transition-state theory on r²SCAN+rVV10 predicts that the reaction O-H* + HfCl4 → O-HfCl3* + HCl at a full inhibitor layer of (3-aminopropyl)triethoxysilane (bound by APTES + H* → SiC7H18NO2* + C2H6O; 1.4 per nm²), less one molecule per cell, on amorphous SiO2 with 4.1 OH per nm² (1.45 nm² cell, gas at 10 Pa) (remark: not checked against measurements; one patch of a glass that a learned potential made; the slab has a lower form; with estimated vibrations) has a log10 of the net rate per site in s⁻¹ at 150 °C, ignoring competing reactions of 3.2, a log10 of the net rate per site in s⁻¹ at 250 °C, ignoring competing reactions of 4.1 and a log10 of the net rate per site in s⁻¹ at 350 °C, ignoring competing reactions of 4.1.
transition-state theory on HSE06-D3(BJ)//r²SCAN+rVV10 gives the reaction [C6H5N]H* + HfCl4 → [C6H5N]HfCl3* + HCl at a full inhibitor layer of aniline (bound by aniline + OH* → C6H6N* + H2O; 4.5 per nm²), less one molecule per cell, on OH-terminated amorphous Al2O3 (7.2 OH nm⁻²) (supercell area 1.11 nm², p_gas = 10 Pa) (remark: not checked against measurements; one patch of a glass that a learned potential made; the slab has a lower form; with estimated vibrations) a log10 of the net rate per site in s⁻¹ at 150 °C, ignoring competing reactions of -8.0, a log10 of the net rate per site in s⁻¹ at 250 °C, ignoring competing reactions of -4.0 and a log10 of the net rate per site in s⁻¹ at 350 °C, ignoring competing reactions of -1.4.
transition-state theory on optB88-vdW//r²SCAN+rVV10 gives the reaction [C3H7Cl2Si]* + HfCp(NMe2)3 → NMe2* + [C3H7Cl2Si]Hf(C5H5)(NMe2)2* (HfCp(NMe2)3 = (cyclopentadienyl)tris(dimethylamido)hafnium) at a full inhibitor layer of trichloro(propyl)silane (bound by Si(nPr)Cl3 → SiC3H7Cl2* + Cl*; 2.0 per nm²) on clean copper (111) surface (supercell area 1.48 nm², p_gas = 10 Pa) (remark: not checked against measurements; a product has no bond to the surface, and might desorb; an unconfirmed saddle; other bonds change too; the product can fall back, so it assumes a further step that takes 1 s; with estimated vibrations) a log10 of the net rate per site in s⁻¹ at 150 °C, ignoring competing reactions of -8.0, a log10 of the net rate per site in s⁻¹ at 250 °C, ignoring competing reactions of -8.0 and a log10 of the net rate per site in s⁻¹ at 350 °C, ignoring competing reactions of -9.2.
transition-state theory on optB88-vdW//r²SCAN+rVV10 predicts that the reaction [C5H13O2Si]* + Ru(EtCp)2 → EtCp* + [C5H13O2Si]Ru(EtCp)* (Ru(EtCp)2 = bis(ethylcyclopentadienyl)ruthenium) at a full inhibitor layer of trimethoxy(propyl)silane (bound by Si(nPr)(OMe)3 + H* → SiC5H13O2* + CH4O; 2.5 per nm²) on amorphous HfO2 with 6.7 OH per nm² (1.19 nm² cell, gas at 10 Pa) (remark: not checked against measurements; from a constrained structure, not a true saddle; one patch of a glass that a learned potential made; the final products' energy is unknown; with estimated vibrations) has a log10 of the net rate per site in s⁻¹ at 150 °C, ignoring competing reactions of -51.0, a log10 of the net rate per site in s⁻¹ at 250 °C, ignoring competing reactions of -41.6 and a log10 of the net rate per site in s⁻¹ at 350 °C, ignoring competing reactions of -35.2.
transition-state theory on optB88-vdW//r²SCAN+rVV10 predicts that the reaction MoO2Cl2 → MoO2Cl2* (between the inhibitors) at a full inhibitor layer of ethanol (bound by EtOH → C2H5O* + ½ H2; 5.9 per nm²) on bare Mo(110) (1.54 nm² cell, gas at 10 Pa) (remark: not checked against measurements; from a constrained structure, not a true saddle; the adsorbed precursor is ionized, so this holds only at about one per cell; the inhibitors move aside, over an unknown barrier; the top may be a constrained point on the way into the layer; with estimated vibrations) has a log10 of the net rate per site in s⁻¹ at 250 °C, ignoring competing reactions of 4.2, a log10 of the net rate per site in s⁻¹ at 400 °C, ignoring competing reactions of 4.1 and a log10 of the net rate per site in s⁻¹ at 550 °C, ignoring competing reactions of 1.8.
transition-state theory on HSE06-D3(BJ)//r²SCAN+rVV10 gives the reaction N-H* + Ru(tmm)(CO)3 → N-Ru(CO)3(tmm·H)* (Ru(tmm)(CO)3 = tricarbonyl(trimethylenemethane)ruthenium) at a full inhibitor layer of butanoic acid (bound by nPrCOOH + NH2* → C4H7O2* + NH3; 4.3 per nm²) on amorphous Si3N4 surface with 4.3 NH2 nm⁻² and 4.3 NH nm⁻² (supercell area 1.16 nm², p_gas = 10 Pa) (remark: not checked against measurements; from a constrained structure, not a true saddle; its edge-sharing tetrahedra may be unusually reactive; one patch of a glass that a learned potential made; the product can fall back, so it assumes a further step that takes 1 s; the slab has a lower form; the true top may be higher; with estimated vibrations) a log10 of the net rate per site in s⁻¹ at 150 °C, ignoring competing reactions of -36.3, a log10 of the net rate per site in s⁻¹ at 250 °C, ignoring competing reactions of -32.0 and a log10 of the net rate per site in s⁻¹ at 350 °C, ignoring competing reactions of -29.0.
transition-state theory on r²SCAN+rVV10 predicts that the reaction Hf(NEtMe)4 → C12H31HfN4* + H* (by C-H scission; Hf(NEtMe)4 = tetrakis(ethylmethylamido)hafnium) at a full inhibitor layer of butanal (bound by butanal → C4H7O* + ½ H2; 3.8 per nm²) on clean ruthenium (0001) surface (supercell area 1.57 nm², p_gas = 10 Pa) (remark: not checked against measurements; an unconfirmed saddle; assumes that the H is carried off; the inhibitors move aside, over an unknown barrier; with estimated vibrations) has a log10 of the net rate per site in s⁻¹ at 150 °C, ignoring competing reactions of -10.4, a log10 of the net rate per site in s⁻¹ at 250 °C, ignoring competing reactions of -9.7 and a log10 of the net rate per site in s⁻¹ at 350 °C, ignoring competing reactions of -9.2.
transition-state theory on rev-vdW-DF2//r²SCAN+rVV10 predicts that the reaction Ru(tmm)(CO)3 → Ru(tmm)(CO)2* + CO* (Ru(tmm)(CO)3 = tricarbonyl(trimethylenemethane)ruthenium) at a full inhibitor layer of acetic acid (bound by AcOH → C2H3O2* + ½ H2; 5.6 per nm²), less one molecule per cell, on clean (100) surface of TiN (supercell area 1.78 nm², p_gas = 10 Pa) (remark: not checked against measurements; no saddle was found; the product can fall back, so it assumes a further step that takes 1 s; the products lie above the transition state; with estimated vibrations) has a log10 of the net rate per site in s⁻¹ at 150 °C, ignoring competing reactions of -15.2, a log10 of the net rate per site in s⁻¹ at 250 °C, ignoring competing reactions of -14.9 and a log10 of the net rate per site in s⁻¹ at 350 °C, ignoring competing reactions of -14.7.
transition-state theory on HSE06-D3(BJ)//r²SCAN+rVV10 gives the reaction Cl* + B2H6 → H* + B2H5Cl on Si0.5Ge0.5(100)-(2×1) slab with one Cl adsorbed on each atom of the surface dimers (supercell area 1.22 nm², p_gas = 10 Pa) (remark: r2SCAN+rVV10 missed its lab check on sticking probabilities; a lower path may exist; one random arrangement of the alloy) a log10 of the net rate per site in s⁻¹ at 150 °C, ignoring competing reactions of -16.8, a log10 of the net rate per site in s⁻¹ at 250 °C, ignoring competing reactions of -13.3, a log10 of the net rate per site in s⁻¹ at 350 °C, ignoring competing reactions of -11.0 and a log10 of the net rate per site in s⁻¹ at 450 °C, ignoring competing reactions of -9.2.